Computed values

When an O atom (bonded to 1 In, 1 Ga and 1 Zn at 1.85 to 2.09 Å) in amorphous InGaZnO4 with a low mass density of 4.75 g cm⁻³ (defect-free quenched configuration #6) is calculated with DFT (r2SCAN) (remark: such values missed their lab check; a learned potential made the glass; the sign means little, as η is near 1), the electric quadrupole coupling constant C_Q of the O-17 nucleus is -4.01 MHz and the EFG asymmetry parameter η is 0.97.